Computed values

Q: What does rev-vdW-DF2 give for COOH on Ru(0001) with 1.3 cod nm⁻² preadsorbed (1.59 nm² cell, cod: 1,5-cyclooctadiene) (remark: this method missed its lab check on clean surfaces; the clean surface's cell may differ in width)?
A: The change in adsorption energy from the clean surface (positive if weaker) is -0.13 eV.

Q: What does r2SCAN+rVV10//rev-vdW-DF2 give for CHOH adsorbed on Mo(110) already carrying 2.7 N(CH₃)₂ adsorbates per square nanometre (slab cell with a surface area of 1.12 nm²) (remark: the same calculation in rev-vdW-DF2 missed its lab check on clean surfaces; an adsorbed state may be short-lived)?
A: The change in adsorption energy from the clean surface (positive if weaker) is -0.03 eV.